Calculated properties

ZnO(10-10) (wurtzite, clean surface), surface Zn atom (bonded to 3 O, and to N of the adsorbate; level with the adsorbate-free surface's top heavy atom; one of 2 alike) beside the adsorbed product of the step ZrCp(NMe2)3 → Zr(C5H5)(NMe2)2* + NMe2*, adsorbed at an areal density of 0.75/nm²
functional: HSE06 ΔSCF on r2SCAN+rVV10 geometries
remark: its lab check passed, but had no case like this; its calibration, in a metal, may not carry over; the product may have lower forms
Zn 2p3/2 binding energy (referenced to the vacuum level of the adsorbate-free surface, calibrated to one measured line): 1026.80 eV

α-cristobalite SiO2(101) with 4.9 single silanols per nm², N atom (in C2H9N2Si; bonded to 2 C and Si; accepting an H bond from O) of the adsorbed product of the step O-SiH(NMe2)2* + NH3 → O-SiH(NH2)(NMe2)* + HNMe2 (earlier: SiH(NMe2)3 binds at O-H and loses NMe2 as HNMe2), coverage 0.61 per nm²
functional: r2SCAN ΔSCF on r2SCAN+rVV10 geometries
remark: its lab check passed, but had no case like this; the product may have lower forms
N 1s binding energy (referenced to the vacuum level of the adsorbate-free surface, calibrated to one measured line): 404.37 eV

zb-GaN:Li,Hf with Li on 4.17% and Hf on 8.33% of cation sites, unstressed, disorder represented by a single Ga42Hf4Li2N48 quasirandom cell
functional: r2SCAN+rVV10
N effective coordination number: 3.9
mean bond length at N sites: 1.958 Å

gaseous GaClBr, name: bromochlorogallium
functional: binary-encounter-Bethe (BEB) theory on G0W0 levels//ωB97X-D3(BJ)
remark: this method missed its lab check
peak electron-impact total ionization cross section (TICS): 10.7 Å²

layered hexagonal (held flat) AlN with Y on 16.7% of the cation sites, with the dopants confined to every second basal plane, stress-free, Al40Y8N48 cell
functional: r2SCAN meta-GGA
remark: not checked against measurements
energy referenced to the wurtzite polymorph: 272.0 meV per formula unit

the second transition state in the aqueous cleavage of the Ge-Si bond of GeH(OH)2-SiH3 (a cluster model of SiGe) by NH2O⁻, 3 further explicit waters, etchant at 1 mol/L, associative path; at this point: Ge-Si breaks
functional: ωB97M-V/SMD//B3LYP-D4
Wiberg bond index of the Ge–Si bond to the leaving group: 0.22
q_IAO(central Ge): 1.40 e
IAO atomic charge on the departing Si atom: -0.25 e

Cl-doped wurtzite CdS (P6₃mc) with Cl on 2.78% of the S sites (5.5×10²⁰ cm⁻³), periodically repeated neutral impurity, at the pure host's r2SCAN+rVV10 lattice constants, SOC not included
functional: HSE06 on r2SCAN geometries
remark: not checked against measurements
number of conduction-band electrons per donor: 1
calculated undoped host band gap: 2.215 eV

clean (0001) surface of Co, reaction Cu(acac)2 → Cu(acac)* + acac* (dissociative adsorption), cell cross-section 0.84 nm² parallel to the surface
functional: RPBE//r2SCAN+rVV10
remark: r2SCAN+rVV10 missed its lab check on barriers; a barrierless path may exist; a higher saddle may lie on the way; crowded by its periodic images; the saddle covers only a later part of the step; the saddle covers only part of the step
activation energy of the reverse reaction: 0.50 eV

Ir (space group Fm-3m, no. 225), free-standing (110) nanofilm (thickness 3.95 nm), 29 atomic layers thick, [1-10] transport direction, T = 300 K
functional: r2SCAN meta-GGA
remark: not checked against measurements; a lower magnetic state may have been missed
width-normalized ballistic conductance: 80.4 G₀/nm
ballistic conductance per unit cross-sectional area: 1.58 ×10¹⁵ S/m²
conductance per unit cross section relative to bulk in the ballistic limit: 0.786
CRTA conductivity divided by the bulk value at identical τ: 0.644

bare copper (111) substrate, band of the C-H stretch of CH bonded to two C (one mode per cell) at the reacting site after the step RuCp2 → Ru(C5H5)* + C5H5*, cell covering 0.9 square nanometres
functional: DFT (PBEsol)
remark: not checked against measurements; the product may have lower forms
IR band intensity per simulation cell (electric field along the surface normal): 0.1 km/mol

CH2CH2OH adsorbed on C6H6-precovered Mo(110) with 1.7 C6H6 per nm², 1.75 nm² of surface per periodic cell
functional: rev-vdW-DF2
remark: this method missed its lab check on clean surfaces; the clean surface was searched harder than the layer; the clean surface's cell may differ in width
change in E_ads with respect to the pristine surface (positive = less strongly bound): 0.22 eV

a-GaZnO (Ga:Zn = 5:1), O atom (bonded to 3 Ga and 1 Zn; to 2 Ga and 2 Zn without the defect; 3.26 Å from the defect) at interstitial H (charge -1; as a hydroxyl; nearest metals Ga at 2.3 Å, Ga at 2.4 Å, Ga at 2.4 Å, Zn at 2.7 Å and Ga at 3.1 Å)
functional: LAK on r2SCAN geometries
remark: such values missed their lab check; a learned potential made the glass; metals trap two of the electrons; includes a lasting rearrangement of the glass
¹⁷O C_Q: -3.53 MHz

β-Ga2O3 (space group C2/m, no. 12), H at an interstitial site paired with a Zn substitutional on Ga, charge +1, spin 1/2, on the Ga site with 4 O at a mean 1.84 Å, about C1 symmetry, nucleus: Ga with 4 O at 1.81 to 1.91 Å, 1.91 Å from the atom with the most spin
functional: PBEsol on HSE06 geometries
remark: the isotropic part lacks core polarization
isotropic hyperfine parameter a(⁶⁹Ga): -53.9 MHz
anisotropic part (A∥ − a_iso)/2 of the ⁶⁹Ga hyperfine interaction: -1.22 MHz

tungsten carbide WC (space group P-6m2, no. 187), vacancy-assisted Pd migration, substitutional on the W site, paired with V_W
functional: optB86b-vdW on r2SCAN geometries
remark: not checked against measurements; activation energies built on it missed their lab check
migration barrier within the (001) plane: 3.91 eV
upper bound on the 3D migration barrier: 4.43 eV
maximum saddle-point energy of the dopant-moving jumps, with the lowest dopant–vacancy pair as zero: 3.18 eV

tetragonal SrTiO3, Ir substitutional on Ti, charge +1, spin 1, about C1 symmetry, nucleus: O with 1 Ir at 1.88 Å, 1 Ti at 2.13 Å and 2 Sr at 2.68 to 2.69 Å, 1.88 Å from the atom with the most spin
functional: HSE06 hybrid DFT
remark: some of the distortion may be the host's own
Fermi contact hyperfine coupling a_iso of ¹⁷O: -10.4 MHz
¹⁷O anisotropic hfi parameter (A∥ − a)/2: 11.4 MHz
e²qQ/h for ¹⁷O: -4.03 MHz
asymmetry parameter of the electric-field-gradient (EFG) tensor: 0.03
Voronoi spin population of the atom: 0.271 electrons
atomic s spin population ρs (PAW sphere): 0.004 electrons

bare Ti(0001), reaction H2O → OH* + H* (dissociative adsorption), 1.19 nm² cell
functional: r2SCAN+rVV10
remark: r2SCAN+rVV10's magnetism here may be an artefact
ZPE shift of the forward reaction barrier, from the adsorbed state: -0.11 eV
ΔZPE of the transition state relative to the separated reactants: -0.05 eV
change in the pre-reaction adsorption energy on including ZPE: 0.07 eV
zero-point energy correction to the reaction energy from the separated reactants to the product: -0.02 eV